Formula; Space group; Method; Mean atomic volume [Å³ per atom]
Ni3ZnGa2; P4/mmm; r2SCAN meta-GGA; 11.8
monoclinic PuMoN3; P2_1/m, #11; r2SCAN meta-GGA; 15.2
Y5NbN6; C2/m; r2SCAN meta-GGA; 13.7
tetragonal EuNi9Si2; I4_1/amd, #141; r2SCAN meta-GGA; 12.1